Calculated properties

BaCuTe2O7 (Ama2) by r²SCAN => formation energy -1.54 eV atom⁻¹
PrAu2Al (Pnma) by r²SCAN => formation energy -0.77 eV atom⁻¹
TcRu (P-6m2) by r²SCAN => formation energy -0.07 eV atom⁻¹
MgPd (P4/mmm) by r²SCAN => formation energy -0.72 eV atom⁻¹
KNa2FeO3 (Pnma) by r2SCAN+U => formation energy -1.70 eV atom⁻¹
rock-salt germanium telluride by r²SCAN => formation energy 0.00 eV atom⁻¹; vs observed: GeTe (R3m): formation enthalpy -33.5 kJ/mol
SrCa3O4 (R-3m) by r²SCAN => formation energy -3.14 eV atom⁻¹
CdGaSbS (R3m) by r²SCAN => formation energy -0.51 eV atom⁻¹
TaMn (Pm-3m) by r²SCAN => formation energy -0.13 eV atom⁻¹
Zr6ZnO (P-1) by r²SCAN => formation energy -0.76 eV atom⁻¹
Al2CS (P-4m2) by r²SCAN => formation energy -0.67 eV atom⁻¹
GdMg5Sb4 (P-3m1) by r²SCAN => formation energy -0.63 eV atom⁻¹